1. amorphous InGaZnO4 of low density (4.75 g/cm³), Ga atom (bonded to 4 O at 1.83 to 1.91 Å), defect-free, quenched sample 7: HSE06 on r2SCAN geometries (remark: such values missed their lab check; a learned potential made the glass) nuclear quadrupole coupling constant C_Q of ⁷¹Ga 18.7 MHz
2. amorphous InGaO_x (In/Ga = 3/1), Ga atom (bonded to 5 O at 1.92 to 2.10 Å), defect-free quenched configuration #4: HSE06 on r2SCAN geometries (remark: such values missed their lab check; a learned potential made the glass) nuclear quadrupole coupling constant C_Q of ⁷¹Ga 12.2 MHz
3. a-InGaZnO (In:Ga:Zn = 3:1:2), Ga atom (bonded to 4 O; 2.95 Å from the defect) at interstitial H (charge -1; as a hydroxyl; nearest metals Zn at 2.5 Å, Ga at 2.9 Å, In at 2.9 Å, Ga at 2.9 Å and In at 3.0 Å): r²SCAN (remark: such values missed their lab check; a learned potential made the glass; it may ionize in a larger cell; metals trap two of the electrons, and in HSE06 such forms are almost never as stable as charge +1) nuclear quadrupole coupling constant C_Q of ⁷¹Ga 11.7 MHz, η (EFG) 0.38
4. amorphous In-Ga-Zn oxide (In:Ga:Zn = 1:3:2), Ga atom (bonded to 4 O; 2.39 Å from the defect) at interstitial H (charge +1; as a hydroxyl; nearest metals Ga at 2.4 Å, Ga at 2.5 Å, Ga at 2.5 Å, Ga at 2.7 Å and In at 3.2 Å): LAK on r2SCAN geometries (remark: such values missed their lab check; a learned potential made the glass) nuclear quadrupole coupling constant C_Q of ⁷¹Ga -17.6 MHz